Simulation summary

gaseous MoF5(hmds)⁻, doublet, anion of: (bis(trimethylsilyl)amido)pentafluoromolybdenum; ωB97X-D3(BJ); zero point energy (ZPE): 6.617 eV
4H-CSi, aluminum at the carbon position (Al_C), 4H polytype, hexagonal (h) C site, charge +1, 2 unpaired electrons; PBEsol (partly with r2SCAN force constants) + T-matrix (remark: not checked against measurements; the defect's scattering is probably a little low; a charged defect's resonance can depend on the cell's size; leaves out scattering by the defect's spin or reorientation; from a small supercell, whose images affect the defect strongly; sensitive to a small gap between the defect's levels); lowest resonant phonon-scattering frequency, sharp or broad, from the scattering phase shifts: 4.2 THz
Al(Me-amd)(C2H5) adsorbed on Al/Cu-terminated θ-CuAl2(101), Me-amd: N,N'-dimethylacetamidinate; optB88-vdW//rev-vdW-DF2 (remark: the same calculation in rev-vdW-DF2 missed its lab check); formation energy taking Al(s), CH4(g), NH3(g) and H2(g) as the reference states: 3.17 eV
a-CaMgSi2O6, reaction Ca-O + HF → Ca-F + H-O of one molecule with one Ca-O bond, at one 2.36 Å bond picked as typical, with the attacked Ca bonded to 6 O, and the leaving O to 1 Si, 1 Mg and 1 Ca at angles of 104° and 129° to the bond; r2SCAN+rVV10 (remark: a learned potential made the glass; other bonds change too); zero-point contribution to the precursor-state energy (referenced to the gas-phase molecule and pristine glass): 0.05 eV
hcp Co [P63/mmc], W on Co's site next to a vacancy of Co, in the lowest form on its migration path; RPBE (remark: this method missed its lab check); minimum principal component of the elastic dipole tensor (positive = expansive): 1.0 eV; second-largest principal component of the elastic dipole tensor (positive if the defect expands the lattice): 1.7 eV; P1 (elastic dipole principal values ordered P1 ≥ P2 ≥ P3, positive for dilatation of the crystal): 1.9 eV
diamond-cubic Ge [#227], phosphorus–phosphorus complex (P_Ge–P_Ge), net spin 1 μB at charge +1 and 0 μB at charge 0; DFT-HSE06 (remark: the pair isn't bound at some charges; such barriers missed their lab check, and real ones can be far lower); Marcus barrier for electron capture in charge state +1: 0.10 eV; hole capture barrier Eb (classical, CCD, initial charge state q = 0): 0.06 eV; Marcus-theory energy barrier to hole capture, initial charge 0: 0.04 eV
monoclinic ZrO2 [P21/c], Hf on Zr's site next to interstitial O, charge -2, atom: Hf with 7 O at 2.04 to 2.33 Å, part of the defect; DFT-r2SCAN; net Bader charge on Hf in the ground state: 2.62 e
cubic BAs [F-43m], Bi on B's site; r2SCAN with HSE06 band edges (remark: spin-orbit coupling matters here, and is left out); double donor level (2+/+) above Ev: 0.60 eV; double donor level (2+/+) below Ec: 1.23 eV; donor level (+/0) above Ev: 1.13 eV; donor level (+/0) below Ec: 0.70 eV